At the r²SCAN level, the (001) surface of ZrMoN in P4/nmm (remark: on (001), with the saddle 0.31 eV below the gas) shows a dissociative adsorption barrier of gas-phase H$_{2}$O (r2SCAN) of 0.00 eV.
According to HSE06 with spin-orbit coupling where it matters, averaged at 300 K, over all directions, BaAl$_{2}$Te$_{4}$ in P4/nbm, no. 125 has an average hole effective mass (HSE06) of 0.71 m_e.
At the r²SCAN level, the (010) surface of In$_{5}$Sn in Cmmm, no. 65 shows a WF of 4.03 eV.
At the r²SCAN level, the (02$\bar{2}$1) surface of Sc$_{2}$Ni$_{3}$Ir in R$\bar{3}$m, no. 166 (non-spin-polarized) shows a surface energy per unit area of 2.07 J m⁻².
At the r²SCAN level, IrAsTe in P2$_{1}$3, no. 198 shows a calculated density of 10.99 g cm⁻³, a decomposition energy (negative if stable) of -55 meV per atom and a cohesion energy of 4.58 eV per atom. Measurements on IrAsTe (pyrite-type derivative) find a density of 11.19 g/cm³ (298 K, X-ray density).
According to r2SCAN+rVV10, the (001) surface of LaY$_{2}$Te$_{4}$ in Cmcm, no. 63 has a surface energy per unit area of 0.55 J m⁻².
At the r²SCAN level, the (211) surface of Ti$_{2}$ZnIn in P4/mmm, no. 123 shows a surface energy per unit area of 1.69 J m⁻².
At the r²SCAN level, Na$_{4}$Ti$_{5}$O$_{12}$ in P$\bar{3}$, no. 147 shows a magnetic moment of 0.00 μ_B/atom.